DFT results

When Ga2SbP (space group P-4m2) is calculated with HSE06, the formation energy is -0.31 eV per atom.

We ran HSEsol on yttrium digermanate (space group P4$_1$2$_1$2) and found that its formation energy is -2.81 eV per atom.

When ZnBeSi$_2$N$_4$ (space group Pc) (temperature: 300) is calculated with r2SCAN, the lattice thermal conductivity along c at 300 K by the Boltzmann equation in r2SCAN is 39.67 W/(m K).

When Cu$_2$CdSnTe$_2$Se$_2$ (space group C2) is calculated with HSE06, the magnetic moment is 0.00 μB per atom.

We ran HSE06 on zincblende zinc monoxide and found that its magnetic moment is 0.00 μB per atom. As measured, ZnO (P63mc) has a saturation moment per atom of 0.0045 μB (298 K, defect-induced magnetism, 480 nm thick film, maximum versus thickness; bulk is diamagnetic, SQUID magnetometry).

When the TiVB$_4$(0001) surface (space group P6/mmm) is calculated with r2SCAN, the surface energy is 3.85 J/m².

When NiSb2O4 (space group P42/mbc) is calculated with r2SCAN+U with independent particles and r2SCAN+U's gap, at long wavelengths, the long-wave birefringence by independent particles is 0.044 and the long-wave refractive index by independent particles is 2.22.

When the molybdenum sulfoselenide(0001) surface (space group P-3m1) is calculated with r2SCAN+D4, the ionization energy is 4.84 eV.